| Crystal | System | Method | Remark | Interlayer separation Δz between cation planes 1 and 2 (plane 1 at the surface, two-face average) [angstrom] |
|---|---|---|---|---|
| unsupported ultrathin film of rutile-phase SnO2 (P42/mnm) consisting of 2 cation planes parallel to (101) | bare | r²SCAN+rVV10 | not checked against measurements | 2.508 |